formula, symmetry, case, functional, V/N [Å³ per atom]
Sc2InN3, P-3m1, -3.6% biaxial strain in the (0001) plane, TM, 11